{"compound": "hexagonal uranium iridium boride UIr₃B₂", "space_group": "P6/mmm", "method": "r²SCAN", "density [g/cm³]": 17.1}
{"compound": "tetragonal silver zinc tin telluride Ag₂ZnSnTe₄", "space_group": "I4̄2m", "method": "r2SCAN+rVV10", "volume [Å³ per atom]": 32}